Computed values

W solute at the Σ17 (530)[001] symmetrical tilt GB in bcc Mo, 1 solute atom per 0.87 nm²
functional: r²SCAN
remark: this method missed its lab check
segregation energy at the preferred site with respect to the substitutional position in bulk Mo (negative = exothermic): 0.03 eV

Mn at the Mo(001)/TiN(001) coincidence interface, interfacial solute density of one atom per 0.79 nm², 8:9 surface cells in coincidence at 45°, TiN side strained by -0.7% and -0.7%
functional: GGA-PBEsol
remark: not checked against measurements; an idealized interface, with no sites tried inside the TiN
segregation energy at the preferred site with respect to the substitutional position in bulk Mo (negative = exothermic): -1.47 eV

S atom at the Mo/Ta coincidence interface with Mo(110) ∥ bcc Ta(110), substituting on the most open Mo site, one solute atom per 0.63 nm², matched at 9:8 surface cells, rotated by 19.5°, Ta strained by 1.1% and 1.1%
functional: r²SCAN
remark: not checked against measurements; an idealized interface, with no sites tried inside the Ta; an atom of the conductor has entered the other material
solute segregation energy, referenced to a substitutional site in bulk Mo (negative values favour segregation): -2.40 eV